DFT results

At the HSE06 level, Mn on Ga's site next to a vacancy of Ga in wurtzite GaN [P63mc] (charge 0, spin 5/2, about Cs symmetry, nucleus: Mn with 4 N at 1.72 to 1.98 Å, part of the defect and with the most spin) (remark: transition-metal guests' couplings missed their lab check; may be spin-contaminated; the orbital term is left out, and may be large) shows a ⁵⁵Mn isotropic hyperfine coupling constant of -61.2 MHz and a ⁵⁵Mn anisotropic hyperfine coupling b (A∥ = a + 2b) of -31.6 MHz.